According to r2SCAN, Hf2Zr3Si3B in P63/mcm has a volume per atom of 17.2 Å3/atom.